First-principles data

## a-InGaZnO4 (low density, 5.24 g/cc), In atom (bonded to 4 O; to 5 O without the defect; 2.23 Å from the defect) at an O vacancy (charge +2; the missing O was bonded to 1 In and 3 Zn; nearest metals In at 2.2 Å, Zn at 2.3 Å, Zn at 2.4 Å, Zn at 2.5 Å and Ga at 3.6 Å)
HSE06 on r2SCAN geometries results
remark: such values missed their lab check, which had only other elements; a learned potential made the glass; includes a lasting rearrangement of the glass
C_Q(¹¹⁵In): 188 MHz